{"formula": "amorphous InGaZnO4 generated with a cooling rate of 270 K/ps", "case": "Ga atom (bonded to 4 O at 1.80 to 1.95 Å), defect-free, quenched sample 4", "xc": "r2SCAN meta-GGA", "remark": "such values missed their lab check; a learned potential made the glass", "⁷¹Ga quadrupolar coupling constant C_Q [MHz]": 26.7, "EFG asymmetry parameter η": 0.78}